Simulation summary

compound, symmetry, functional, volume [Å^3/atom]
LuF₃, No. 63, r2SCANh, 11.3
Ra2LaPaO6, Fm-3m, r2SCAN, 18.8
MnCl₂, No. 2, r2SCAN+U, 22.9
YCoB₄, No. 63, r2SCAN, 9.3